Ruddlesden-Popper Al2La2O7Sr(101), outermost layer O, subsurface La, from the bulk band edges; DFT-HSE06; ionization potential: 4.83 eV
rock salt CaSe(210), outermost layer half a layer of CaSe, subsurface CaSe, from the bulk band edges; DFT-HSE06; ionization potential: 5.28 eV
R-Nb2O5 (C2/m), (100) surface, ending in O over NbO, from the bulk band edges; DFT-HSE06; ionization potential: 7.97 eV [measured: Nb2O5 (phase not stated): ionisation energy 7.79 eV]
Rb2WO4 (C2/m), (001) surface, ending in O over O and Rb, from the bulk band edges; DFT-HSE06; ionization potential: 7.53 eV
AsFMgSr(101) (P4/nmm), outermost layer As, subsurface MgF, from the bulk band edges; DFT-HSE06; ionization potential: 5.30 eV
CdCu2SSnTe3(11-1) (Cm), outermost layer Te, subsurface Sn, from the bulk band edges; r2SCAN+rVV10; ionization potential: 4.80 eV
CdCu2S3SeSi(001) (Cm), outermost layer half a layer of Cu, subsurface 2 S, from the bulk band edges; DFT-r2SCAN; ionization potential: 5.06 eV
CuMg(SeO4)2 (P21/c), (011) surface, ending in O over O, from the bulk band edges; DFT-r2SCAN; ionization potential: 8.39 eV
Ba2CdH6O16P4(011) (P21/c), outermost layer H (out of BaHO2), subsurface BaO2 (out of BaHO2) and HO, from the bulk band edges; DFT-HSE06; ionization potential: 7.30 eV
Ba3Nb2O9Sr(10-10) (P63/m), outermost layer 2 Ba (out of Ba2Nb2), subsurface 2 O, O, O, 2 Nb (out of Ba2Nb2) and 2 O, from the bulk band edges; DFT-HSE06; ionization potential: 4.81 eV
AlLa3S7Zn(0001) (P63), outermost layer Al, subsurface 3 S (out of 4 S) and Zn, from the bulk band edges; DFT-r2SCAN; ionization potential: 6.28 eV
SrCu(OH)4·H2O(100) (P2/c), outermost layer H, subsurface H and O, from the bulk band edges; DFT-r2SCAN; ionization potential: 4.77 eV
double perovskite Ba2NbO6Sc(110), outermost layer half a layer of O, subsurface half a layer of O and Ba2ScNbO2, from the bulk band edges; DFT-r2SCAN; ionization potential: 6.40 eV
AsP3Si2Zn2(001) (C2), outermost layer half a layer of As, subsurface Zn, from the bulk band edges; DFT-HSE06; ionization potential: 5.23 eV
C2N7O6Rb(100) (P-1), outermost layer half a layer of O, subsurface O, from the bulk band edges; DFT-HSE06; ionization potential: 8.29 eV
O5Sr2W(001) (C2/c), outermost layer half a layer of O, subsurface Sr, from the bulk band edges; DFT-r2SCAN; ionization potential: 4.68 eV
Al3Ba3P5(01-12) (R-3c), outermost layer Al, subsurface P and Ba, from the bulk band edges; r2SCAN+rVV10; ionization potential: 4.18 eV
CuKNpS3(001) (Cmcm), outermost layer KCuS, subsurface S, from the bulk band edges; DFT-r2SCAN; ionization potential: 4.55 eV
Ga6La4O15(100) (Ima2), outermost layer half a layer of O, subsurface GaO2, from the bulk band edges; DFT-r2SCAN; ionization potential: 5.93 eV
Ca5CuO6(10-1) (C2/m), outermost layer O, subsurface Ca5CuO4, from the bulk band edges; DFT-r2SCAN; ionization potential: 3.60 eV
C18H28Cl4N4O10S2Zn(100) (P-1), outermost layer H, subsurface H (out of CH2), half a layer of H, C, CH (out of CH2) and H, from the bulk band edges; r2SCAN+rVV10; ionization potential: 5.75 eV
In2O5P(001) (P-1), outermost layer O, subsurface In, from the bulk band edges; DFT-HSE06; ionization potential: 6.85 eV
Cu3VTe3S (R3m), (11-20) surface, ending in Te (out of CuTe) over Cu (out of CuTe) and CuVTeS, from the bulk band edges; DFT-HSE06; ionization potential: 4.63 eV
ordered Hg0.2Cd0.8S(11-20) (R3m), outermost layer HgCd4S5, subsurface HgCd4S5, from the bulk band edges; DFT-HSE06; ionization potential: 6.41 eV